First-principles data

optB88-vdW//rev-vdW-DF2 gives the reaction Ir(Cp)* + O* → Ir(cyclo[CCHCHCHCH])* + OH* on Ir(100) (remark: the same calculation in rev-vdW-DF2 missed its lab check) a transition-state energy relative to the separately adsorbed reactants of 1.54 eV.
rev-vdW-DF2 predicts that the reaction Ru(CH3CH(CH2)CH3)F4* + H* → RuF4* + CH3CH(CH3)CH3* on Al/Ru-terminated RuAl(110) (remark: this method missed its lab check; a much lower path may exist) has a transition-state energy relative to the separately adsorbed reactants of 1.39 eV.
RPBE//rev-vdW-DF2 predicts that the step in which adsorbed CH3C(O)2CHC(O)O and adsorbed O react to give adsorbed CH3C(O)2CC(O)O and adsorbed OH on Rh(100) has a transition-state energy relative to the separately adsorbed reactants of 1.68 eV.
RPBE//rev-vdW-DF2 gives the reaction Ru(CH2CHCHCH2)(PhEt)* + O* → Ru(CH2CHCHCH2)* + cyclo[C(CH2CH3)(O)CHCHCHCHCH]* on Ru(0001) precovered with 7.5 O per nm² (1.59 nm² cell, PhEt: ethylbenzene) (remark: an adsorbate's ring lies on the surface, and has nearly left its metal; an adsorbed state may be short-lived; the barrier may be far too high, as the path may not begin at the reactant's lowest pose; the barrier may be too low, as DFT didn't follow the whole path; DFT didn't follow the whole path) a transition-state energy relative to the separately adsorbed reactants of 1.69 eV.